Simulation summary

formula; space group; case; method; electronic density of states near the Fermi level (within about 0.4 eV) [states/eV per atom]
AlNiPPd4; P4/mmm, #123; Zn substituting for Pd, 1 of 16 replaced; HISS; 0.215
CCo2HfSi; Cmcm, #63; neutral C self-interstitial, 30 atoms/cell; r²SCAN; 0.619
MgSc2Sn2; P4/mbm, #127; neutral Mg vacancy defect, 30 atoms/cell; r²SCAN; 0.553
AlNi2Ti; Fm-3m, #225; -; MS-B86bl; 0.738